Computed values

According to r²SCAN, a stack of GeO2 on Ge(001) (model 2) (interface 2) (remark: one small model of the interface; the same calculation in HSE06 missed its lab check) has a valence band offset, E$_{VBM}$(Ge) − E$_{VBM}$(a-GeO$_2$) of 2.66 eV and a conduction band step going from Ge up to amorphous GeO$_2$ of 1.02 eV.